Relaxed structures from a DFT study of interstitial In near the interface of amorphous Al2O3 on amorphous InGaZn4O7

They can include metastable forms and reference structures, such as a clean host or a free molecule. Learned potentials proposed many of the starting structures, and made any amorphous part.

A periodic cell (Al104Ga22In23O310Zn88, charge +3), relaxed in HSE06:
547
Lattice="11 11 0 -11 11 0 0 0 25.5228" pbc="T T T"
Zn 3.593 4.412 0.043
Al -7.362 12.37 0.033
Al 3.621 12.365 0.017
Zn 3.546 15.377 0.031
Zn 0.567 1.365 0.186
O -2.419 7.775 0.184
Zn 0.568 12.372 0.168
O -5.449 14.94 0.164
O 5.5 14.877 0.17
O -2.438 18.755 0.168
Al -0.295 4.603 0.342
Al -0.309 15.591 0.294
Zn 2.254 6.979 0.357
Zn -0.465 7.917 0.432
Zn 5.106 8.642 0.381
Zn -5.896 8.67 0.388
Zn 2.225 18.018 0.415
Zn -0.485 18.91 0.415
Ga -4.329 11.522 0.495
Ga 6.65 11.501 0.507
O 7.004 9.731 0.577
O -3.977 9.752 0.581
In -3.396 5.841 0.679
In -3.421 16.823 0.655
O -7.781 8.879 0.793
O 3.216 8.853 0.768
O 3.012 5.623 1.427
O -4.972 7.219 1.417
O 6.035 7.192 1.419
Zn -2.364 13.33 1.407
Zn 8.628 13.303 1.42
O 2.999 16.609 1.404
O -7.024 12.886 1.691
O 3.94 12.889 1.674
O -0.556 1.572 1.825
O -0.556 12.564 1.805
O -3.223 3.986 2.054
O -0.125 4.493 2.127
O 0.888 7.606 2.092
In -3.245 8.456 2.113
In 7.757 8.457 2.107
O -4.104 12.384 2.103
O 6.87 12.366 2.111
O -3.221 15.011 2.058
O -0.124 15.468 2.081
O 0.893 18.598 2.075
In 5.729 14.199 2.249
In -5.267 14.206 2.26
Zn 4.474 17.521 2.348
Zn 4.481 6.524 2.374
Zn 1.381 5.704 2.57
O -2.329 6.589 2.559
Zn -8.627 8.912 2.627
Zn 2.388 8.897 2.601
Zn 1.365 16.682 2.553
O -2.279 17.619 2.572
Zn -0.303 10.896 2.752
Zn 10.719 10.909 2.779
O -1.458 20.375 2.935
O -1.452 9.344 2.956
O -9.312 10.703 3.037
O 1.681 10.687 3.016
Ga -7.926 11.972 3.037
Ga 3.063 11.968 3.026
Zn 0.342 13.798 3.139
Zn 0.347 2.8 3.157
O -6.112 15.877 3.309
O 4.889 15.879 3.283
Zn -0.494 7.679 3.519
Zn -0.521 18.685 3.489
In -2.047 4.815 3.628
O -7.19 7.905 3.603
O 3.811 7.912 3.617
O -4.026 9.572 3.647
O 6.963 9.579 3.636
In -2.053 15.837 3.635
O 2.192 2.452 3.792
O -6.575 11.01 3.814
O 4.398 11.012 3.829
Zn -4.659 11.63 3.829
Zn 6.31 11.637 3.848
O 2.178 13.437 3.798
O 1.962 5.464 4.448
Zn 5.294 8.945 4.441
Zn -5.718 8.95 4.413
O -5.457 13.527 4.362
O 5.524 13.537 4.357
O 1.965 16.448 4.426
In 3.447 3.868 4.618
Ga -2.335 9.98 4.605
Ga 8.65 10.012 4.583
In 3.465 14.851 4.593
O -0.782 3.399 4.691
O -0.788 14.403 4.669
Zn -5.215 5.712 4.803
O 0.951 8.392 4.849
O -0.709 11.148 4.757
O 10.279 11.163 4.78
Zn -5.243 16.734 4.835
O 0.947 19.384 4.808
O -1.034 6.322 5.021
O -1.026 17.311 5.042
Zn 2.619 18.29 5.042
Zn 2.63 7.304 5.073
Zn -9.957 10.341 5.141
Zn 1.077 10.349 5.059
O -3.407 4.99 5.272
O -3.314 11.401 5.346
O -3.415 16.028 5.278
O 7.67 11.419 5.355
O -4.623 7.359 5.544
O 6.353 7.375 5.569
In 0.387 4.834 5.737
Zn -6.704 11.512 5.688
Zn 4.262 11.476 5.714
In 0.393 15.835 5.72
O -2.064 8.632 5.846
O -2.068 19.63 5.772
Ga -2.85 6.836 5.894
Zn -1.584 12.525 5.886
Zn 9.413 12.538 5.934
Ga -2.869 17.875 5.908
O 4.655 15.637 6.049
O -6.357 15.64 6.077
O -5.947 9.734 6.185
O 5.061 9.733 6.207
O 2.403 11.198 6.19
O -8.564 11.255 6.164
In -4.547 14.242 6.151
In 6.449 14.205 6.176
In -0.232 18.958 6.528
In -0.207 7.953 6.568
O 1.789 3.58 6.685
O 1.791 14.578 6.659
O 3.258 18.696 6.818
O 3.253 7.694 6.853
Zn -4.369 10.768 6.873
Zn 6.632 10.776 6.901
Zn 1.5 1.659 6.992
O 5.378 12.442 7.022
O -5.593 12.45 7.032
Zn 1.51 12.654 6.973
O -2.813 13.444 7.103
Zn -5.671 8.095 7.18
Zn 5.317 8.107 7.225
O 8.185 13.445 7.162
Zn -8.175 9.591 7.338
O 0.544 6.154 7.426
Zn 2.794 9.572 7.423
O 0.544 17.182 7.422
O 0.786 20.465 7.437
O -0.301 1.454 7.602
O 0.799 9.369 7.607
O -0.295 12.43 7.564
O -2.303 6.811 7.727
O -2.299 17.91 7.746
Zn 4.69 16.13 7.907
Zn 4.659 5.088 7.971
Zn 2.304 6.79 8.246
O -4.761 15.012 8.188
O 6.229 15.015 8.198
Zn 2.31 17.814 8.213
O -4.217 9.643 8.428
O 6.773 9.628 8.447
Ga 1.943 3.818 8.534
O -5.398 6.748 8.521
O 5.579 6.735 8.541
Zn -6.798 12.172 8.537
Zn -1.307 13.832 8.45
Ga 1.966 14.824 8.498
Zn -1.299 2.835 8.565
Zn 0.065 10.81 8.615
Zn 4.246 12.172 8.572
Zn 0.042 21.791 8.591
Zn -4.075 13.271 8.7
Zn -3.724 16.644 8.745
Zn -3.69 5.577 8.807
Zn 6.99 13.341 8.804
O -7.15 10.28 8.862
O 3.821 10.296 8.936
O -8.452 13.111 8.912
O 2.559 13.114 8.878
Zn -0.785 16.757 8.894
Zn -0.762 5.699 8.965
In -2.683 8.443 9.046
O 3.099 5.093 9.123
O 3.112 16.137 9.051
In 8.291 8.479 9.207
O -2.221 15.467 9.207
O -2.223 4.426 9.383
O 0.385 14.993 9.383
O 0.382 3.996 9.452
O -1.507 10.058 9.635
O 9.562 10.06 9.715
O 2.182 18.812 9.814
O 2.382 7.67 9.906
O -5.34 12.342 9.904
Zn -5.29 10.214 10.038
O 5.692 12.375 9.953
O -2.438 12.991 10.021
Zn 5.66 10.194 10.062
O 8.576 12.991 10.113
O -9.803 10.963 10.216
O -0.547 7.095 10.298
O 1.134 10.946 10.276
O -3.452 7.08 10.401
Zn 5.509 7.231 10.416
Zn -5.43 7.251 10.383
O -0.703 17.993 10.413
O -3.487 18.028 10.457
In -8.131 9.603 10.591
In 2.826 9.573 10.685
Ga -2.468 11.293 10.702
Ga 8.561 11.296 10.771
In 2.161 12.648 10.934
Ga -2.625 14.687 10.856
In -8.853 12.694 10.988
Zn 3.585 16.068 11.034
Ga 0.969 18.278 11.034
Ga -2.593 3.644 11.132
Ga 1.098 7.197 11.09
Zn 3.423 5.058 11.2
O -6.246 8.819 11.177
O 4.736 8.806 11.237
Zn -0.277 9.795 11.283
O 7.21 10.242 11.284
Zn 0.388 15.363 11.305
Zn 0.35 4.349 11.429
O -3.855 10.398 11.373
Ga -5.61 13.359 11.393
Ga 5.384 13.433 11.414
O -4.372 14.74 11.37
O 6.589 14.851 11.402
Zn -0.082 21.103 11.39
O -7.29 14.13 11.527
O 3.677 14.162 11.455
Zn -2.033 6.935 11.733
O -7.599 11.231 11.82
O 3.475 11.287 11.807
O -1.418 15.64 11.844
O 1.786 16.73 11.827
O -1.447 4.914 11.892
O -6.063 6.137 11.943
O 4.883 6.083 11.945
Zn -2.123 17.795 11.874
O 1.176 8.773 12.046
O 0.624 2.553 12.129
O 1.675 5.709 12.086
O -1.26 11.278 12.106
O 0.963 19.726 12.141
O 0.69 13.593 12.195
O 9.662 11.227 12.261
O -1.613 8.632 12.667
Zn -4.55 5.272 12.796
Zn -4.684 16.128 12.765
O -2.548 2.579 12.922
Zn -6.177 7.926 12.939
Zn 4.694 7.811 12.977
Zn -3.242 9.632 13.033
Zn 7.676 9.675 13.034
Ga -0.839 12.768 12.96
Ga -0.866 1.834 13.115
O -5.436 12.479 13.107
O 5.598 12.617 13.165
O -2.48 13.579 13.209
Al -6.987 11.477 13.421
Al 4.067 11.553 13.416
O -2 19.255 13.379
O -3.068 16.958 13.489
O -3.048 6.232 13.65
Al 2.17 17.115 13.572
Zn 0.023 8.57 13.686
Zn -1.916 15.441 13.746
Zn -1.369 5.277 13.839
O 3.111 18.558 13.819
Zn -0.102 19.423 13.843
O 2.96 7.561 13.896
Zn 1.62 13.93 13.942
O 6.269 8.374 14.04
Al 2 6.064 14.058
O -4.616 8.454 14.092
Zn -6.769 14.198 14.053
O 0.526 17.551 14.093
Zn 1.466 2.705 14.184
O -7.925 12.646 14.212
O 3.082 12.734 14.161
Ga -3.985 13.111 14.2
Ga 7.096 13.402 14.153
Zn 4.289 14.27 14.173
O 2.705 4.425 14.256
O 0.222 6.699 14.277
O -4.862 14.86 14.311
O 2.697 15.569 14.264
O -0.408 3.78 14.435
O -6.829 9.984 14.412
O 4.164 10.044 14.377
O 6.143 15.056 14.377
O 0.12 1.199 14.459
O -3.814 10.827 14.624
O -0.107 12.431 14.617
Al -3.299 18.407 14.626
O 7.171 10.651 14.666
O -0.284 14.996 14.725
O 1.215 9.756 14.83
O 1.178 20.529 14.923
Al -3.494 7.334 14.983
Al -8.187 8.851 14.978
Al 2.819 8.956 14.956
Al 5.739 9.752 15.251
Al -5.229 9.853 15.274
Al 0.166 16.561 15.464
Al -10.667 10.945 15.598
Al 0.274 11.002 15.598
O 7.822 12.883 15.791
O -4.189 17.331 15.809
O -2.065 7.824 15.9
O -3.156 12.928 15.896
Al -5.135 15.761 15.947
O 4.336 5.684 16.027
O 1.837 6.004 16.023
O 9.697 10.337 16.007
O -1.342 10.399 15.997
Al 8.128 11.156 16.021
Al -0.112 13.665 15.97
Al 0.224 6.714 16.089
Al -2.918 11.21 16.104
O -6.474 14.224 16.146
Al 5.841 15.816 16.087
O 4.216 16.672 16.102
O -2.356 18.855 16.127
Al -0.209 3.811 16.151
Al 2.973 4.41 16.168
O -4.383 6.452 16.19
O 1.654 14.086 16.238
O 4.552 14.256 16.205
O 1.499 3.24 16.293
Al 2.917 15.402 16.311
O 1.542 16.691 16.533
O -0.865 5.452 16.638
O -7.917 8.296 16.621
O 3.085 8.439 16.598
O -5.646 11.225 16.581
O 5.292 11.237 16.57
O -1.102 16.728 16.62
O -4.675 8.96 16.703
O 6.086 8.917 16.758
Al -2.815 16.963 16.899
O -3.593 4.226 16.954
Al -1.348 8.932 17.016
O 0.584 11.974 16.985
O -3.635 15.333 16.96
O 0.289 8.221 17.056
O -10.077 11.513 17.072
Al -1.317 19.883 17.059
Al -6.157 12.83 17.162
Al 4.852 12.821 17.173
O -1.159 2.935 17.27
O -1.137 14.063 17.277
Al 3.474 6.489 17.404
Al 7.975 13.588 17.507
Al -3.016 13.77 17.522
Al 3.491 17.474 17.525
O 0.216 19.118 17.465
Al 1.619 1.979 17.558
Al -2.394 5.355 17.596
O 7.679 11.013 17.742
Al 1.716 13.08 17.689
Al -4.601 7.484 17.78
O -3.273 10.968 17.812
Al 6.312 7.641 17.946
Al 1.864 8.643 17.872
Al 1.86 19.68 17.864
O 3.07 4.733 17.951
Al -4.928 10.271 18.019
Al 6.02 10.312 17.98
O -7.71 12.537 17.977
O 3.306 12.505 18.015
O 3.142 15.665 18.134
O -4.814 13.429 18.195
O 6.192 13.399 18.218
In 0.213 17.015 18.251
O -5.998 6.614 18.494
O -3.226 6.608 18.529
O 4.975 6.638 18.464
O -3.303 17.657 18.46
O 2.389 7.196 18.636
O -1.497 9.472 18.696
O 9.434 9.528 18.715
O 2.092 10.138 18.745
O 2.337 18.187 18.698
O 1.09 2.936 18.942
O -8.733 10.029 18.888
O 1.127 14.036 19.022
Al -0.797 3.08 19.133
O -1.825 4.592 19.145
O -5.001 8.836 19.093
O 8.776 12.924 19.079
O -2.234 12.989 19.061
Al -0.791 14.095 19.13
O 6.001 8.924 19.172
Al 8.886 11.175 19.242
Al -2.076 11.202 19.257
Al 3.338 11.286 19.286
Al -7.642 11.357 19.29
O -1.414 15.78 19.257
O -5.881 11.174 19.353
O 5.092 11.184 19.362
Al 2.514 4.185 19.501
Al -5.233 14.139 19.729
Al 5.823 14.111 19.761
Al 2.634 15.18 19.754
O -4.486 15.732 19.996
Al -2.748 16.702 20.006
O -4.523 4.725 20.08
O 1.144 5.294 20.088
Al 5.208 5.935 20.078
Al -5.781 5.958 20.115
O 0.732 8.443 20.138
Al -1.002 8.542 20.087
O -7.032 14.139 20.111
O 1.101 16.458 20.072
Al -0.969 19.678 20.102
Al -2.817 5.658 20.175
O 4.048 14.083 20.216
Al 2.042 6.952 20.349
O -0.331 11.31 20.252
O 10.7 11.273 20.298
O 0.755 19.469 20.255
Al 1.138 10.177 20.434
O -1.69 18.154 20.363
O -1.703 7.046 20.467
Al -9.788 10.207 20.473
Al 2.109 18.112 20.452
O 3.584 5.601 20.643
Al 5.044 8.643 20.626
Al -5.893 8.67 20.604
O 7.778 10.826 20.602
O -3.218 10.865 20.591
O 3.592 16.604 20.677
O 2.467 11.364 20.799
O -8.519 11.457 20.824
Al 6.133 11.332 20.898
Al -4.867 11.394 20.906
O -0.466 3.035 20.963
O -7.623 8.361 21.026
O 3.31 8.359 20.973
O -0.494 14.017 20.97
O -5.113 7.172 21.221
O 5.866 7.16 21.188
O -5.075 13.117 21.158
O 6.047 13.073 21.178
Al 0.583 4.359 21.44
Al 0.438 15.431 21.386
Al -0.242 1.442 21.705
O -1.47 9.221 21.665
O -5.666 10.017 21.68
O 5.312 9.987 21.691
Al -0.233 12.437 21.696
O -1.449 20.249 21.702
Al 4.451 13.592 21.908
Al -6.733 13.66 21.854
O 2.101 14.892 21.882
O -2.576 16.623 21.926
O 2.211 3.776 22.047
O -2.604 5.568 22.037
O 1.849 6.658 22.143
Al -1.958 18.357 22.138
Al -1.963 7.316 22.206
O 1.877 17.694 22.176
Al -2.574 10.522 22.257
Al 8.419 10.518 22.278
O -10.028 10.13 22.408
O 0.921 10.134 22.369
Al 3.301 5.353 22.512
Al 3.289 16.356 22.529
Al 2.38 11.323 22.587
Al -8.63 11.361 22.623
O -1.728 12.143 22.565
O 9.248 12.154 22.562
Al -7.963 8.097 22.82
Al 2.989 8.077 22.753
O 4.018 12.127 22.757
O -7.011 12.174 22.787
O -6.272 15.111 22.815
O 4.726 15.084 22.843
O 1.138 12.664 22.883
O -0.247 15.884 22.945
O 1.086 1.657 22.954
O -0.197 4.828 22.971
O -3.348 7.945 23.035
O 7.649 7.981 22.983
O 6.85 11.331 23.025
O -4.144 11.371 22.996
Al -4.997 7.227 23.121
Al 6.003 7.231 23.073
O -6.757 6.822 23.192
O 4.234 6.847 23.157
O -0.548 18.525 23.248
O -0.546 7.512 23.269
Al -2.088 15.678 23.308
Al -2.029 4.601 23.354
Al -0.381 9.329 23.387
Al -5.908 10.593 23.402
Al 5.089 10.554 23.412
O -3.435 14.426 23.361
O 7.56 14.404 23.418
Al -0.37 20.34 23.394
O -7.712 9.865 23.506
O 3.26 9.855 23.48
Al -3.079 12.713 23.543
Al 7.904 12.685 23.568
Al 0.831 6.371 23.656
Al 1.65 14.288 23.703
Al 0.822 17.385 23.653
Al 1.669 3.297 23.783
O -2.029 9.965 23.914
O 8.978 9.97 23.938
Al -4.944 15.241 23.99
Al 6.056 15.237 24.039
O 2.267 16.064 24.042
O 2.297 5.115 24.087
O -5.23 8.885 24.1
O 5.769 8.865 24.097
O -4.439 5.89 24.243
O 1.948 7.884 24.217
O -4.4 16.89 24.165
O 1.966 18.883 24.252
Al -3.284 8.904 24.572
Al 7.711 8.896 24.556
O 3.024 13.735 24.695
O -7.953 13.763 24.759
Al -8.868 9.595 25.023
Al 2.127 9.582 25.005
O 0.397 14.178 25.037
O 0.423 3.192 25.11
O -1.906 4.755 25.131
O 0.309 9.547 25.091
O -5.932 11.43 25.091
O 5.049 11.412 25.092
O -1.926 15.767 25.099
O 0.314 20.545 25.104
O -2.984 12.526 25.264
O 8.011 12.491 25.285
O 0.36 6.168 25.422
O 0.354 17.162 25.405
O 2.177 11.338 25.475
O -8.812 11.351 25.482
